α-aluminum oxide, F–vacancy complex (F<sub>O</sub>–V<sub>Al</sub>), charge -1, spin 1/2, about C1 symmetry, nucleus: Al with 6 O at 1.83 to 1.99 Å, 1.93 Å from the atom with the most spin; PBEsol on HSE06 geometries; ²⁷Al quadrupolar coupling constant 3.25 MHz; integrated spin magnetization in the atom's Voronoi volume -0.003 electrons